Computed values

| Formula | Symmetry | Method | Remark | Energy of mixing from InSb2O4Br and InSb2O4Cl in the P4/mmm structure [meV/atom] |
|---|---|---|---|---|
| In2Sb4O8BrCl | I4/mmm | DFT (PBEsol) | doubtful: the cell and its end members may not have kept one structure | 1.894 |